Ga3P2As (Cc)
functional: r2SCAN meta-GGA
average volume per atom: 21.0 Å³ per atom